Calculated properties

r²SCAN+rVV10 gives the reaction Ru(tmm)(CO)3 → C7H5O3Ru* + H* (by C-H scission; Ru(tmm)(CO)3 = tricarbonyl(trimethylenemethane)ruthenium) at a full inhibitor layer of (dimethylamino)trimethylsilane (bound by SiMe3(NMe2) → SiC5H14N* + ½ H2; 2.0 per nm²) on bare Co(0001) (1.47 nm² cell) (remark: not checked against measurements; the inhibitors move aside, over an unknown barrier) a reaction energy (from the separated reactants to the adsorbed products) of -1.54 eV. rev-vdW-DF2 predicts that the reaction SiHCl3* → SiHCl2* + Cl* on Ir(111) (remark: not checked against measurements) has a reaction energy (each species adsorbed separately) of -1.39 eV.